{"formula": "TiN (titanium nitride)", "xc": "r2SCAN + Boltzmann transport", "remark": "this method missed its lab check", "phonon-limited electrical resistivity at 295 K [micro-ohm cm]": 16.4, "phonon-limited electrical resistivity at 373 K [micro-ohm cm]": 22.2}